GGA-PBEsol run on B at the Σ3 symmetric tilt boundary with (112) boundary plane and [1-10] tilt axis in fcc Cu, areal solute density 1/0.63 nm⁻² (remark: the same calculation in r2SCAN missed its lab check) finished: solute binding energy at the most stable site relative to an interstitial site in bulk Cu, negative if bound = -1.11 eV